Computed values

With r2SCAN on r2SCAN+rVV10 geometries, we obtain for a surface Cu atom (bonded to H and 8 Cu, and to Si of the adsorbate; 0.1 Å above the adsorbate-free surface's top heavy atom) beside reacted SiH2Cl2 (split into ClH2Si (on Cu) and Cl (on Cu)) on bare Cu(100) surface (0.99 nm⁻² coverage) (remark: other products may be lower) a Bader effective charge of copper in the ground state of 0.06 e and a Bader charge of Cu with the core hole (hole charge included) of 0.56 e.
With DFT-r2SCAN, we obtain for Cu3Sn (Pmmn) (D0a structure, axes b < c < a) a Bader charge of Cu on the site with 8 Cu and 4 Sn neighbors of -0.09 e and a Bader charge of Sn on the site beside 12 Cu of 0.26 e.
With DFT-r2SCAN, we obtain for cleavage through a sheet of Cu on Ru sites in the (0001) plane of Ru (P63/mmc) (15.79 Cu per nm² or 1 per primitive cell of the plane, neutral cell, cut between atomic planes 2.13 Å apart, with Cu in the crystal before cleaving) a net Bader charge of copper of 0.05 e, a nearest Cu–Ru separation of 2.648 Å and a length increase ΔL perpendicular to the sheet of -0.13 Å.
Calculations on a surface Cu atom (bonded to O, and to Cl of the adsorbate; 0.7 Å below the adsorbate-free surface's top heavy atom; Cu-O 1.88 Å, Cu-adsorbate Cl 2.23 Å) beside reacted Si(nPr)Cl3 (split into C3H7Cl2Si (on Cu and O) and Cl (on Cu)) on bare Cu2O (111) substrate (0.81 nm⁻² coverage) with r2SCAN on r2SCAN+rVV10 geometries (remark: another termination may be more stable; the surface is metastable, as it has a lower form; includes a rearrangement of the slab; other products may be lower) yield a Bader effective charge of copper in the ground state of 0.50 e and a Bader charge of Cu with the core hole (hole charge included) of 1.05 e.
With DFT-r2SCAN, we obtain for Cu on a lattice site in Rh (Fm-3m, #225) (supercell, N_sites = 108) a net Bader charge of copper of 0.23 e, a nearest Cu–Rh separation of 2.68 Å, a Cu off-site displacement of 0.00 Å, a nearest-neighbour coordination of copper of 12, a relaxation volume of -1.6 Å³ and a hydrostatic component of the elastic dipole, Tr(P)/3 of -2.8 eV.
Calculations on interstitial Cu diffusion in NiSi2 (Fm-3m, #225) with DFT-r2SCAN yield a QTAIM charge of Cu in the ground-state configuration of 0.13 e, a Cu magnetic moment in the lowest-energy configuration of 0 μ_B, a defect-induced volume change upon relaxation, lowest-energy state of 10.9 Å³, a closest Cu-Si contact in the lowest-energy structure of 2.44 Å and a closest Cu-Ni contact in the lowest-energy structure of 2.69 Å.
With DFT-r2SCAN, we obtain for a Cu-for-Si substitution in ZrSi2 (Cmcm, #63) (most favorable crystallographically distinct site) a net Bader charge of copper of -0.83 e, a Cu site moment, m(Cu) of 0 μ_B, a relaxation volume of -0.2 Å³, a nearest Cu–Si separation of 2.27 Å and a nearest Cu–Zr separation of 2.76 Å.